Simulation summary

3R-CuInO2 / optPBE-vdW / shear modulus (Hill average): 35.67 GPa / Young's modulus (Hill average): 97.28 GPa / elastic constant C11: 162.9 GPa / elastic constant C12: 67.59 GPa / elastic constant C13: 90.05 GPa / elastic constant C33: 302.2 GPa